Computed values

r²SCAN gives TiO2 in P42/mnm (rutile-type structure, in shear on (001) along [010], other stresses relaxed) (remark: past the first instability in r2SCAN) a separation of the titanium–oxygen neighbours most extended by the load when sheared to 3.5% strain of 1.981 Å, a separation of the titanium–oxygen neighbours most extended by the load when sheared to 7% strain of 1.982 Å, a separation of the titanium–oxygen neighbours most extended by the load when sheared to 10.5% strain of 1.983 Å, a separation of the titanium–oxygen neighbours most extended by the load when sheared to 14% strain of 1.986 Å, a separation of the titanium–oxygen neighbours most extended by the load when sheared to 17.5% strain of 1.992 Å and a separation of the titanium–oxygen neighbours most extended by the load when sheared to 21% strain of 2.002 Å. r²SCAN predicts that a substitutional Be atom in Os in P6_3/mmc has a Be Bader charge of 1.57 e, an atomic magnetic moment of beryllium of 0 Bohr magnetons, a defect relaxation volume of -2.8 Å^3 and a closest Be-Os contact of 2.67 Å. rev-vdW-DF2 predicts that the band of the Si-O stretch of OH bonded to Si (mixed with the motion of the slab's own bonds; the highest in wavenumber of 3 such; one mode per cell) at the reacting site after the step O-H* + HfCl4 → O-HfCl3* + HCl on α-quartz SiO2(10-10) with 7.6 vicinal silanols per nm² (1.3 nm² cell) (remark: the product may have lower forms) has a mean length of the bonds involved in the stretch of 1.616 Å. HSE06 on r2SCAN+rVV10 geometries gives monoclinic (P21/c) HfO2 with La on 3.12% of the cation sites and H on 1.56% of the anion sites (stress-free, one quasi-random Hf31LaO63H cell) (remark: not checked against measurements) a ΔE relative to the polar Pca2_1 phase of -55.0 meV per formula unit. r2SCAN with semicore states gives an In atom (bonded to 5 O at 2.03 to 2.54 Å) in amorphous In-Zn oxide (In:Zn = 1:1) (defect-free, quenched sample 5) (remark: such values missed their lab check, which had only other elements; a learned potential made the glass) a C_Q (e²qQ/h) of ¹¹⁵In of 380 MHz. HSE06 on r2SCAN geometries gives an O atom (bonded to 3 In and 1 Zn; 3.84 Å from the defect) at an O vacancy with one H 3.3 Å away (charge -1; as H on metal; the missing O was bonded to 2 In and 2 Zn; the metals nearest to the vacant site are In at 1.6 Å, Zn at 1.8 Å, Zn at 2.0 Å, Zn at 2.3 Å and Zn at 3.6 Å) in amorphous InGaZnO_x (In/Ga/Zn molar ratio 5/1/6) (remark: such values missed their lab check; a learned potential made the glass; it may ionize in a larger cell; metals trap two of the electrons, and in HSE06 such forms are almost never as stable as charge +1) a C_Q(¹⁷O) of 2.20 MHz. PBEsol on r2SCAN geometries predicts that a single interstitial Ag atom in a-Ta36Si14N50 (relaxation started from the biggest holes in the network, averaged over sites) (remark: the same calculation in r2SCAN missed its lab check; a learned potential made the glass; other atoms move most in some hops; some hops don't start from their lowest state; the glass settled further at some sites; an estimate, as the glass settled further at some sites; single hops understate the barrier to diffusion) has a solution energy at the transition state of the lowest-barrier hop (bulk Ag reference) of 2.96 eV. PBEsol on HSE06 geometries gives Al incorporated on the Mg sublattice complexed with Ti incorporated on the Mg sublattice in MgO (charge 0, spin 3/2, about C2v symmetry, nucleus: Ti with 6 O at 2.23 to 2.24 Å, part of the defect and with the most spin) (remark: not checked against measurements; not a gapped ground state in this method; the sign means little, as η is near 1) a quadrupole coupling constant eQV_zz/h for titanium-47 of -10.0 MHz. RPBE on r2SCAN geometries predicts that Ir on Rh's site in RhSi in Pnma (remark: not checked against measurements) has a solution energy of Ir relative to bulk Ir and bulk Rh of 0.20 eV. ωB97X-D3(BJ) gives gaseous Ru(C2H5)(CH3S)(CO)2 a magnitude of the dipole moment of 1.84 D. harmonic transition-state theory on RPBE//rev-vdW-DF2 predicts that H2* → 2 H* on PF3-precovered Ru(0001) (2.9 PF3/nm²) (lateral cell area: 1.02 nm²) has a log10 of the reverse rate constant in s⁻¹ at 300 °C, per site at unit coverages of 8.3 and a log10 γ (reaction probability per gas-phase collision with the surface, no blocking by the layer, 300 °C) of 0.0. r²SCAN predicts that an O atom (bonded to 1 Ga and 2 Zn; 3.12 Å from the defect) at an O vacancy with one H 4.2 Å away (charge -1; as H on metal; the missing O was bonded to 1 Ga and 3 Zn; the metals nearest to the vacant site are Zn at 1.4 Å, Zn at 1.4 Å, Zn at 1.6 Å, Zn at 3.4 Å and Zn at 3.4 Å) in amorphous InGaZnO_x (In/Ga/Zn molar ratio 1/3/6) (remark: not checked against measurements; a learned potential made the glass; metals trap two of the electrons, and in HSE06 such forms are almost never as stable as charge +1; without the cell's charged background, about 0.2 eV higher per unit of positive charge; with the core hole its sign may differ) has a ΔEB(O 1s, initial state) with respect to the pristine-film O average of -0.14 eV and a ΔEB(O 1s, initial state) with respect to the same site in the defect-free cell of -0.05 eV. TASK gives Si on Ga's site with added H near the interface of Al2O3 on GaN(0001) (in the GaN, 3.5 Å away from interface 1 with Al2O3, gallium face (0001)) (remark: one site in one model; shallow levels aren't counted; the passivant doesn't stay bonded at the defect; its depth differs with its charge) a stable charge state at the VBM of GaN of 2 e and a stable defect charge state at EF = EC of GaN of 0.00 e. optB86b-vdW on r2SCAN geometries predicts that Ta diffusing interstitially in MoC in P-6m2 (remark: not checked against measurements) has an E_int − E_min, with E_int for the true interstitial and E_min for the lowest-energy form, on a host site of 1.18 eV. ωB97M-V//ωB97X-D3(BJ) gives the gas-phase abstraction Al(CH3CH(CH3)O)(CH3)2 + O → Al(CH3CH(CH3)O)(CH2)(CH3) + OH a heat of reaction ΔH at 298 K of -15.3 kJ/mol, a Gibbs free energy change for the reaction at 100 °C and 1 bar of -22.9 kJ/mol, a Gibbs free energy change for the reaction at 200 °C and 1 bar of -25.5 kJ/mol, a Gibbs free energy change for the reaction at 300 °C and 1 bar of -28.1 kJ/mol and a Gibbs free energy change for the reaction at 400 °C and 1 bar of -30.9 kJ/mol. DD-r2SCAN predicts that Te incorporated on the As sublattice complexed with Zn incorporated on the Ga sublattice in GaAs (energetically preferred configuration in each charge state) has a defect relaxation volume for q = 0 of 11.2 Å^3, a slope of the defect formation energy versus biaxial strain in the (001) plane (tensile positive) for charge state 0 of -60 meV/%, a strain sensitivity of the defect formation energy under [110] uniaxial tensile stress, signed minimum over orientations (q = 0) of -32 meV/% and a strain derivative of the defect formation energy for uniaxial stress along [110] (tensile strain positive), charge state 0, maximum over defect orientations of -27 meV/%. HISS predicts that Y incorporated on the Al sublattice complexed with an O vacancy in sapphire (Al2O3) (net magnetization 0 μB (q = +2), 1 μB (q = +1), metastable geometry for q = +1) (remark: such values missed their lab check) has a vertical photoluminescence energy for electron capture at charge +2 of 3.50 eV, a vertical excitation energy from the defect level to the CBM, initial charge state +1 of 6.61 eV, a vertical emission energy for radiative hole capture at charge state +1 of 2.84 eV and a vertical hole photoionization energy of the defect in charge state +2 of 5.94 eV. r2SCAN ΔSCF on HSE06 geometries predicts that a Ga atom (bonded to 3 N at 1.85 to 1.87 Å; 0.0 Å from the defect's centre; 1.1 Å into the GaN from the interface at the Ga face (0001) of GaN) at a Ga dangling bond (backed by three N) (charge +1; 1.1 Å into the GaN from the interface at the Ga face (0001) of GaN) in a stack of SiO2 on the polar faces of GaN (remark: atoms' shifts narrowly missed their lab check; one small model of the interface) has a Ga 2p BE shift vs. the same atom without the defect of 1.82 eV. HSE predicts that Si incorporated on the Zn sublattice in MgZnSe2 in P-4m2 (ordered alloy, chemical potentials referenced to the elemental phases) (remark: not checked against measurements) has a ΔHf (EF = E_VBM + Eg/2) of 2.09 eV, an equilibrium charge state for a mid-gap Fermi level of 2 e, an energy of formation for net charge +2 with the electron chemical potential at the VBM of -0.85 eV and an energy of formation for net charge 0 with the electron chemical potential at the VBM of 3.04 eV. r²SCAN gives a Zn atom (with a share of the trapped electrons; neighbours O at 1.96, 1.99 and 2.00 Å; nearest metal Zn at 2.72 Å; 3.24 Å from the defect) at an O vacancy holding one H (charge -1; as H on metal; the missing O was bonded to 2 In and 2 Zn; nearest metals Zn at 1.9 Å, In at 2.1 Å, In at 2.3 Å, Zn at 2.7 Å and Zn at 3.2 Å) in a-In-Zn-O (cation ratio In:Zn = 1:2) (remark: not checked against measurements; a learned potential made the glass; it may ionize in a larger cell; metals trap two of the electrons, and in HSE06 such forms are almost never as stable as charge +1; without the cell's charged background, about 0.2 eV higher per unit of positive charge; with the core hole its sign may differ) a ΔEB(Zn 1s, initial state) with respect to the pristine-film Zn average of 0.31 eV and a ΔEB(Zn 1s, initial state) with respect to the same site in the defect-free cell of 0.56 eV. r²SCAN predicts that Nb diffusion along the Σ17 (530)[001] symmetric tilt grain boundary in bcc Mo (remark: this method missed its lab check) has a ΔE_sub of Nb relative to the most stable Nb state there of 0.00 eV, an energy of the Nb–vacancy complex on Mo sites above the most stable Nb configuration there of 1.29 eV and a ΔE of the Nb interstitial or interstitialcy vs. the most stable Nb configuration there of 1.62 eV. optB88-vdW//rev-vdW-DF2 gives the reaction AlI3* → AlI2* + I* on Al-terminated Al3Ti(110) precovered with 17.9 Ti per nm² (1.4 nm² cell) (remark: the same calculation in rev-vdW-DF2 missed its lab check on clean surfaces' barriers; the surface itself rearranges; the program warned about an electronic state; the saddle is mainly another motion than the bond's breaking; the clean surface's value is doubtful; further bonds break past the saddle; it binds differently on the clean surface) an ETS(covered) − ETS(clean), both relative to the gas phase of -2.01 eV. rev-vdW-DF2 gives solid Fe(C5H7O3)3 (C5H7O3 has SMILES COC(=O)C=C(C)[O-]) (molecular crystal, space group P-1, 2 formula units per primitive cell, hypothetical packing copied from the Al analogue) a mass per unit volume of 1.453 g/cm^3 and a lowest optic mode frequency at the Brillouin-zone centre of 26 1/cm. r2SCAN molecular dynamics gives the recoil ejection of Hf(NH3) from the surface of aminated monoclinic HfO2(001), with 3.8 bridging NH2 and 3.8 bridging OH per nm², then modified (added HF: 0.9 per nm²) (kick along the outward normal to the group Hf(NH3) as a whole, which has 5 Hf-O and 1 Hf-F bonds to the surface and whose Hf lies 2.72 Å below the highest atom, 1.06 nm² cell at 0 K, one trajectory after a recoil of 19.27 eV, the departing fragment being the kicked atoms with any ligands that hung on them, less any that have broken away) (remark: may be off, as the trajectory didn't conserve energy well) a Δz(t = 412.73 fs) of the outgoing fragment of 6.50 Å and a Δz(t = 442.15 fs) of the outgoing fragment of 7.21 Å.